[EAM (force field)] Pd6Au2Ag (C2/m), (001) surface, 7.9 Å film: specific surface energy = 1.8 J/m^2
[BLYP] ordered Ni2Ge0.5Si0.5(1 0 0) slab (Pmn21), 7.5 Å film: vacuum work function = 4.6 eV
[HSE06 hybrid DFT] CdInPSe (R3m), (11-20) surface, 4.2 Å film: calculated bandgap = 2.7 eV
[SevenNet-l3i5 (machine-learned potential)] FeIr7 (I4/mmm), Ru atom occupying a Fe lattice site (Ru_{Fe}), 1 in 4: energy of substitution = -0.1 eV
[PET-OMat-S (machine-learned potential)] Ba4O3 (P-43m), Ca substituting for Ba, 1 in 16: energy of substitution = -0.3 eV
[r2SCAN meta-GGA] Fe3CoNi3(11-20) slab (R3m), 6.2 Å film: vacuum work function = 4.1 eV
[r2SCAN meta-GGA] Co2AuCuSn4 (P-3m1): mean atomic volume = 18 Å^3/atom
[r2SCAN meta-GGA] γ-VH2, neutral interstitial O (O_{i}), 24-atom cell (remark: doubtful): DOS near EF (about ±0.4 eV) = 0.357 states/eV per atom, spin polarisation in the vicinity of the Fermi level = -0.92 %, M_tot per cell = 5.523 μB
[HSE06+D3] InAlGaSe3 (Cm): mean atomic volume = 27 Å^3/atom
[r2SCAN meta-GGA] MoRhCo2(11-20) slab (P3m1), 6.6 Å film: magnetic moment = 1.0 μB/atom
[r2SCAN+D3(BJ)] Nb3Ru4Cu (I4/mmm), neutral Nb monovacancy (V_{Nb}) (8-fold site), 32-atom cell: DOS near EF (about ±0.4 eV) = 0.507 states/eV per atom
[optB86b-vdW] PtPd3Bi8(0001) slab (R-3), 11.7 Å film (remark: doubtful: it includes the strain energy of another functional's geometry): specific surface energy = 0.9 J/m^2
[HSE06 hybrid DFT] β-MoSi2 (P6222), Sb atom occupying a Mo lattice site (Sb_{Mo}), 1 in 9: calculated ε(lowest unoccupied) − ε(highest occupied) = 0.000 eV
[MACE-MPA-0 (machine-learned potential)] Cd6S5Se (P2/m), P atom occupying a S lattice site (P_{S}) (site 3 of 3), 1 in 10: energy of substitution = 1.7 eV
[PET-OMat-S (machine-learned potential)] Na2LaYTeS3 (Pm): G_VRH = 18.96 GPa, E_Hill = 47.99 GPa, maximum zone-centre vibrational frequency of the computational cell = 246.5 cm⁻¹, mixing energy relative to Na2LaYS4 and Na2LaYTe4 in the P2/m structure = 36.88 meV per atom, νH = 0.265, vL (polycrystal) = 3.925 km/s
[r2SCAN meta-GGA] Sc6SiS5(0 1 0) slab (C2/m), 11.0 Å film: mean distance to the closest neighbouring atom = 2.571 Å, extent of the slab's atomic coordinates along the surface normal = 9.431 Å, shortest interatomic distance = 2.488 Å